Computed values

## reaction GaCl3(OH2)(g) + e⁻ → GaCl2(OH2)⁺(g) + Cl⁻(g) + e⁻
PBE0-D3(BJ)//ωB97X-D3(BJ) results
remark: not checked against measurements
thermochemical threshold energy at 0 K: 7.75 eV

## polar orthorhombic (Pca21) ZrO2 with Ge on 3.12% of the cation sites, stress-free, one quasi-random Zr31GeO64 cell, uniform polarization reversal through the tetragonal structure
DFT (LDA) results
remark: the same calculation in r2SCAN+rVV10 missed its lab check; real films switch at far lower fields
intrinsic coercive field from the path's steepest slope (forward): 10.1 MV/cm
intrinsic coercive field from the path's steepest slope (backward): 10.0 MV/cm

## a-InGaZnO4, In atom (bonded to 6 O at 2.09 to 2.60 Å), melt-quench model no. 2, without defects
r2SCAN with semicore states results
remark: such values missed their lab check, which had only other elements; a learned potential made the glass
quadrupole coupling C_Q of ¹¹⁵In: 140 MHz

## gaseous ReO3, name: rhenium trioxide
ωB97X-D3(BJ) results
zero-point energy: 0.247 eV

## layered hexagonal (held flat) Al0.75Sc0.25N with B on 8.33% of the cation sites, clamped to the wurtzite phase's (0001) plane at -3% biaxial strain, one quasi-random Al32Sc12B4N48 cell
HSE06 on r2SCAN+rVV10 geometries results
remark: this method missed its lab check
calculated band gap (counting any defect levels): 3.45 eV

## amorphous indium gallium zinc oxide with an atomic ratio of In:Ga:Zn = 2:1:1, O atom (bonded to 4 In at 2.14 to 2.55 Å), melt-quench model no. 4, without defects
DFT (r2SCAN) results
remark: such values missed their lab check; a learned potential made the glass
quadrupole coupling C_Q of ¹⁷O: 2.76 MHz
field-gradient asymmetry η: 0.72

## OH-terminated α-cristobalite SiO2(101) (single silanols, 4.9 OH/nm²), reaction O-H* + Ru(EtCp)2 → O-Ru(EtCp)* + EtCpH (Ru(EtCp)2 = bis(ethylcyclopentadienyl)ruthenium) at a full inhibitor layer of (dimethylamino)trimethylsilane (bound by SiMe3(NMe2) + H* → SiC3H9* + C2H7N; 2.5 per nm²), less one molecule per cell,, surface cell area 1.63 nm²
rev-vdW-DF2//r2SCAN+rVV10 results
remark: not checked against measurements; the separated products may be too high
reaction energy (from the separated reactants to the separated products): 1.96 eV

## clean copper (111) surface, tricarbonyl(trimethylenemethane)ruthenium adsorbed on a full inhibitor layer of hexanethiol (bound by HexSH → C6H13S* + ½ H2; 6.1 per nm²), less one molecule per cell,, surface cell area 1.48 nm²
transition-state theory on r2SCAN+rVV10 results
remark: not checked against measurements; with estimated vibrations
log10 of the rate constant of molecular desorption in s⁻¹ (150 °C): 12.2

## MoCl5(ads) on Si-precovered Mo(110) with an Si areal density of 10.7 × 10^14 cm⁻², supercell area of 1.12 nm²
rev-vdW-DF2 results
remark: this method missed its lab check on clean surfaces; an adsorbed state may be short-lived; it may split as it lands
adsorption energy (negative if bound): -2.59 eV
change in adsorption energy from the clean surface (positive if weaker): 3.74 eV

## ZrO2 in the tetragonal P42/nmc phase with 6.25% yttrium and 6.25% niobium substitution on the cation sublattice, in-plane cell vectors of the polar phase's (001) plane scaled by -2% biaxial strain, own orientation of lowest energy, one special quasi-random Zr28Y2Nb2O64 cell
DFT (PBEsol) results
remark: not checked against measurements
shortest edge of the pseudocubic cell: 4.957 Å
middle edge of the pseudocubic cell: 5.156 Å
longest edge of the pseudocubic cell: 5.185 Å

## B_Al in CuAl2(001) (θ phase, Al termination, depth 4.7 Å), B moves off-site on relaxation
BEEF-vdW on rescaled rev-vdW-DF2 geometries results
remark: the same calculation in rev-vdW-DF2 missed its lab check on pure metals; run without spin, though it may be magnetic
substitution energy (B taken from gaseous BH3 minus 3/2 H2, Al returned to solid Al): 1.05 eV

## Cl loss from adsorbed MoO2Cl2 to give MoO2Cl* and Cl* on β-Mo2N(001) with Mo/N termination
harmonic transition-state theory on RPBE//rev-vdW-DF2 results
remark: it probably has a faster way to split
log10 of the forward rate constant in s⁻¹ (200 °C): 9.2
log10 of the forward rate constant in s⁻¹ (300 °C): 9.8
log10 of the forward rate constant in s⁻¹ (400 °C): 10.3
log10 of the backward rate constant in s⁻¹ (300 °C, per site at unit coverages): 11.7
log10 of the reaction probability per collision from the gas (300 °C): 0.0

## threefold-coordinated N with a dangling bond (bonded to two Si and one Ga) near Si3N4/GaN interfaces on polar GaN faces, 1.5 Å into the amorphous Si3N4 from interface 1, the Ga face, (0001), of GaN against Si3N4, total charge 0, reaction: N-H → bare N + H on a nearby anion
RPBE + transition-state theory with a kT/h prefactor results
remark: one path at one site in one model; not checked against measurements
log10 of the zero-point-corrected forward rate per second (at 125 °C): 10.8
log10 of the zero-point-corrected forward rate per second (at 400 °C): 11.9

## hydroxylated monoclinic HfO2(-111) surface (2.3 terminal OH/nm², 2.3 bridging OH/nm²), surface Hf atom (bonded to 6 O, and to Cl of the adsorbate; 2.0 Å below the adsorbate-free surface's top heavy atom) beside reacted SiMe3Cl (split into C3H9Si (on O) and Cl (on Hf)), coverage 0.76 × 10¹⁴ cm⁻²
r2SCAN ΔSCF on r2SCAN+rVV10 geometries results
remark: its lab check passed, but had no case like this; its calibration, in a metal, may not carry over; other products may be lower; less sure for a transition metal in a compound
core-level Hf 4f7/2 binding energy (from the vacuum level of the adsorbate-free surface, calibrated to one measured line): 21.42 eV

## reaction WOCl4(g) + 5/2 Si2H6(g) → WSi2(s) + 2 SiCl2(g) + SiO(g) + 15/2 H2(g)
ωB97M(2) with measured sublimation enthalpies and rev-vdW-DF2's formation energy of the solid results
remark: the same calculation in ωB97M-V missed its lab check
reaction enthalpy at 298 K: 0.31 eV

## single Mn atom on freestanding 1H-WS2 monolayer with one S vacancy in the top S layer
HSE06+rVV10 on r2SCAN+rVV10 geometries results
remark: the same calculation in r2SCAN+rVV10 missed its lab check
binding energy (at its deepest site, against the free atom, positive if bound): 2.91 eV
energy relative to the free atom (at the transition state for passing through): 3.42 eV
energy relative to an adatom on the pristine sheet (at its deepest site): -2.58 eV
energy relative to an adatom on the pristine sheet (at the transition state for passing through): 3.75 eV

## single gas-phase pair of neutral Ba and W atoms, for the lowest-energy unrestricted determinant found
scalar-relativistic Hartree-Fock results
remark: unlike r2SCAN's
net number of unpaired spins (1.8 Å apart): 4
net number of unpaired spins (2 Å apart): 4
net number of unpaired spins (2.4 Å apart): 6
net number of unpaired spins (2.6 Å apart): 6

## SiCl3N(CH3)2 adsorbed on Si/Ti-terminated C54-TiSi2(131) (axes a < b < c)
detailed balance with unit sticking on r2SCAN+rVV10//rev-vdW-DF2 results
remark: the same calculation in rev-vdW-DF2 missed its lab check on binding energies
log10 of the desorption rate constant in s⁻¹ (200 °C): 5.7
log10 of the desorption rate constant in s⁻¹ (300 °C): 7.9
log10 of the desorption rate constant in s⁻¹ (400 °C): 9.4

## H atom loss from gaseous AsH2(SH) to form AsH(SH)
PBE0-D3(BJ)//ωB97X-D3(BJ) results
remark: not checked against measurements
bond dissociation energy at 0 K: 2.77 eV

## single gas-phase pair of neutral Zr and Ru atoms, lowest state identified, atoms colliding head-on, vs. initial relative kinetic energy
scalar-relativistic ωB97M-V results
remark: not checked against measurements
distance of closest approach (at 1 eV): 1.600 Å
distance of closest approach (at 3 eV): 1.559 Å
distance of closest approach (at 10 eV): 1.463 Å
distance of closest approach (at 30 eV): 1.317 Å
distance of closest approach (at 100 eV): 1.108 Å
distance of closest approach (at 300 eV): 0.902 Å

## bare W(110), surface W atom (bonded to 10 W, and to 2 O of the adsorbate; 0.1 Å above the adsorbate-free surface's top heavy atom) beside reacted H2O2 (split into 2 × OH (on W)), coverage 0.88 per nm²
RPBE ΔSCF on r2SCAN+rVV10 geometries results
remark: its lab check passed, but had no case like this; other products may be lower
core-level W 4f7/2 binding energy (from the Fermi level, calibrated to one measured line): 31.54 eV
core-level W 4f7/2 binding-energy shift (relative to the substrate's own line): 0.15 eV

## gas-phase ion-pair formation e⁻ + Hacac → acac⁺ (rearranged) + H⁻ + e⁻, parent molecule: acetylacetone (enol), acac: the neutral radical of the acetylacetonato ligand
CCSD(T)//ωB97X-D3(BJ) results
remark: not checked against measurements
thermochemical threshold energy at 0 K: 11.70 eV

## the reaction hfac* → CF3C(O)CC(CF3)O* + H* on Rh(111), hfac: hexafluoroacetylacetonate
r2SCAN+rVV10//rev-vdW-DF2 results
remark: the same calculation in rev-vdW-DF2 missed its lab check; the slab's lower magnetic state isn't used
activation barrier from the adsorbed reactant: 0.91 eV

## the gas-phase protolysis BCl3 + HN(CH3)2 → BCl2N(CH3)2 + HCl
ωB97X-D3(BJ) results
reaction entropy at 298 K and 1 bar: -20.1 J/(mol K)
zero-point contribution to the reaction enthalpy: -7.7 kJ/mol

## 4H-silicon carbide, yttrium-for-carbon substitution, 4H structure, Y displaced from the quasi-cubic C site on relaxation, defect charge +2, 1 unpaired spin, no electron-phonon scattering, orientational average
r2SCAN + T-matrix and Boltzmann transport results
remark: this method missed its lab check on dopants that give free carriers; the defect's scattering is probably a little low; leaves out scattering by the defect's spin or reorientation; rough, as it's largely extrapolated to long waves
lattice thermal conductivity at 300 K (1e21 defects/cm³): 40.3 W/(m K)

## GaAs (gallium arsenide) in F-43m, As_Ga at the Ga core of the 30° Shockley partial dislocation, Burgers vector 1/6⟨112⟩, line along ⟨110⟩, glide plane (111), core structure: glide set, with its core atoms paired along the line, one defect per 16.0 Å of line
DFT (r2SCAN) results
remark: this method missed its lab check in Si; includes the potential of a charged line, which depends on the cell
binding energy to the dislocation (positive if they attract, Fermi level at mid-gap, charge +2 at the core and +1 in the bulk): 1.38 eV
binding energy to the dislocation (positive if they attract, charge +2): 1.64 eV
binding energy to the dislocation (positive if they attract, charge +1): 1.23 eV

## Hf0.5Zr0.5O2 in the tetragonal P42/nmc structure with Lu replacing 6.25% of the cations, charge-balanced by vacancies on 1.56% of the O sites, unstressed, disorder represented by a single Hf15Zr15Lu2O63 quasirandom cell
DFT (LDA) results
remark: the same calculation in r2SCAN+rVV10 missed its lab check
energy relative to the polar Pca21 phase: 7.7 meV per formula unit

## aqueous cleavage of the Si-O bond of SiF3-OB(OH)3⁻ (a cluster model of borosilicate glass) by water, +3 explicit H2O, pure H2O, associative
ωB97M-V/SMD//B3LYP-D4 results
remark: this method missed its lab check
electronic energy of the third intermediate relative to the separated reactants (adduct): -55.8 kJ/mol
electronic energy of the product complex relative to the separated reactants: -64.5 kJ/mol

## amorphous In-Ga-Zn oxide (In:Ga:Zn = 10:1:1), O atom (bonded to 3 In and 1 Ga; 3.51 Å from the defect) at an O vacancy holding two H (charge 0; as two H on metals; the missing O was bonded to 3 In and 1 Zn; nearest metals In at 2.1 Å, In at 2.2 Å, Zn at 2.3 Å, In at 3.1 Å and In at 3.2 Å)
LAK on r2SCAN geometries results
remark: such values missed their lab check; a learned potential made the glass
quadrupole coupling C_Q of ¹⁷O: -2.00 MHz

## α-AlF3(01-12) at its sixfold-coordinated site, ligand transfer F* + SiCl3(CH3) → Cl* + SiFCl2(CH3), which hands Cl to a top Al atom (originally bonded to 6 F), 1.92 nm² supercell
r2SCAN+rVV10 results
remark: the saddle may be that of another motion
zero-point correction to the activation barrier (from the adsorbed state): -0.02 eV
zero-point correction to the transition-state energy (relative to the separated reactants): 0.01 eV

## non-crystalline Al2O3 with 7.2 surface OH groups per square nanometer, reaction [C4H12NSi]* + Ru(tmm)(CO)3 → [C4H12NSi]Ru(tmm)(CO)2* + CO (Ru(tmm)(CO)3 = tricarbonyl(trimethylenemethane)ruthenium) at a full inhibitor layer of bis(dimethylamino)dimethylsilane (bound by SiMe2(NMe2)2 + H* → SiC4H12N* + C2H7N; 1.8 per nm²), surface cell area 1.11 nm²
optB88-vdW//r2SCAN+rVV10 results
remark: not checked against measurements; an unconfirmed saddle; one patch of a glass that a learned potential made; the slab has a lower form
transition-state energy (relative to the separated reactants): 1.31 eV
activation barrier (from the adsorbed state): 2.03 eV

## Si vacancy near the interface of SiO2 on Si(001) under 1.5% biaxial tension, Δz = 2.1 Å into Si from interface 1, site with coordination 4 (all Si)
HISS results
remark: one site in one model; the defect moves or rebonds away from this site; includes a wider rearrangement of the stack; a lower state of another sort isn't counted; the same calculation in HSE06 missed its lab check
effective correlation energy U (charge 0): 0.90 eV
effective correlation energy U (charge -1): 0.31 eV